Simulation summary

Compound	Space group	Case	Theory	Result
RuGa2	No. 70	-0.5% biaxial strain parallel to (001)	MS1	strain energy per atom 0.917 meV per atom; mean in-plane normal stress in the tension-positive convention -1.886 GPa
beta-MoSi2	P6222	-1.5% uniaxial strain along [0001]	SevenNet-0 (machine-learned potential)	strain energy per atom 0.719 meV per atom; uniaxial tensile stress (negative in compression) -1.206 GPa
Cu4Cd2Ge2SeSTe6	No. 8	+3% biaxial strain parallel to (001)	PET-MAD-S 1.6+D3(BJ) (machine-learned potential)	strain energy per atom 13.39 meV per atom; mean in-plane normal stress in the tension-positive convention 2.665 GPa
normal spinel magnesium aluminum oxide	-	-0.5% biaxial strain parallel to (110)	MACE-MPA-0 (machine-learned potential)	strain energy per atom 0.589 meV per atom; mean in-plane normal stress in the tension-positive convention -1.954 GPa